Formula; Space group; Method; Result
lanthanum gold zinc silicide (LaAu2ZnSi2); #164; DFT (PBEsol); lowest zone-center optical phonon frequency (negative if imaginary) 54.21 cm⁻¹
TaWN; P31m; MACE-MPA-0 (machine-learned potential); "elastic stiffness constant C44 116.4 GPa; ν (Hill average) 0.333; longitudinal sound velocity vl (polycrystalline) 4.984 km s⁻¹; isotropic aggregate VS 2.493 km s⁻¹; Debye characteristic temperature from elastic data 354.1 K"